We ran HSE06 on orthorhombic HgBe4S3Se2 in Imm2 and found that its calculated min. direct gap is 2.866 eV.

When hexagonal VMnGaC in P63mc is calculated with r2SCAN+rVV10, the total magnetic moment per atom is 0.74 Bohr magnetons per atom.

When tetragonal In7AsSb6 in I-4m2 is calculated with HSE06, the calculated VBM–CBM gap is 0.23 eV.

When monoclinic C6H7NO3 in P21/m is calculated with r2SCAN (remark: doubtful), the harmonic mean of the directional hole effective masses is 2.948 m₀.

We ran r2SCAN+D3(BJ) on C32H34N2O2S2 in P-1 (at 4.5 GPa) and found that its min. optical phonon freq. at Γ (imag. as negative) is 57.94 cm-1.

When trigonal Li2SnSTe2 in P3m1 is calculated with MACE-MPA-0 (machine-learned potential), the bulk modulus is 25 GPa.

When tetragonal MgPd5AlGa in I4mm is calculated with PBEsol, the cell volume per atom is 14.5 Å^3/atom.

When CuBGe4N4 in P-43m is calculated with LDA (remark: doubtful: it includes the strain energy of another functional's geometry), the ΔHf is 1.26 eV per atom.

We ran HSE06+D3 on BiNS2Cl6 in Immm and found that its calculated density is 2.951 g/cm^3, its nearest-neighbor distance averaged over all atoms is 2.176 Å, its a is 7.265 Å, its b is 8.091 Å, its cell length c is 9.568 Å and its average Bi-site bond length (6 nearest neighbors) is 2.478 Å.

When tetragonal SrHg2Ga2 in P4/nmm ((110)-plane biaxial strain: +1%) is calculated with BEEF-vdW, the calculated VBM–CBM gap is 0.00 eV.

We ran r2SCAN on monoclinic Ca2CrSbO6 in C2/m and found that its average Sb-site bond length (6 nearest neighbors) is 1.977 Å.

We ran r2SCAN on tetragonal Ba3GeTe4 in P4/mmm and found that its harmonic mean of the directional hole effective masses is 0.488 m₀ and its median optical transition energy is 3.070 eV.